Molybdenum on a ruthenium site at an I1-type (0001) stacking fault in Ru in P63/mmc was studied in DFT (r2SCAN) (remark: not checked against measurements; the reference site may not be converged), where its segregation energy (on the site nearest the fault plane, negative if bound) equals -0.032 eV.

Within ωB97X-D3(BJ), the reactant complex of the gas-phase ligand exchange MoOCl3 + SiH2I2 → MoOCl2I + SiH2ClI (doublet) is found to have a Mo-Cl distance (bond that the reaction breaks) of 2.31 Å, a Mo-Cl Mayer bond order (bond that the reaction breaks) of 0.91, a Si-I distance (bond that the reaction breaks) of 2.47 Å, a Si-I Mayer bond order (bond that the reaction breaks) of 0.98, a Mo-I distance (bond that the reaction forms) of 2.83 Å and a Mo-I Mayer bond order (bond that the reaction forms) of 0.55.

Within hybrid DFT (HSE06), B on C's site in 3C-SiC in F-43m (3C polytype, charge +1, spin 1, about C3v symmetry, nucleus: Si with 4 C at 1.88 to 1.89 Å, 3.64 Å from the atom with the most spin, mean of 3 alike) (remark: the ground state is unsure; the isotropic part lacks core polarization) is found to have an isotropic ²⁹Si hyperfine coupling a of 3.91 MHz and an axial ²⁹Si hyperfine coupling b (A∥ = a + 2b) of -0.14 MHz.

the gas-phase ion-pair formation e⁻ + GaMe2(NH3) → GaMe2⁻ + NH3⁺ + e⁻ was studied in ωB97M-V//ωB97X-D3(BJ) (remark: not checked against measurements), where its thermochemical threshold energy at 0 K equals 9.67 eV.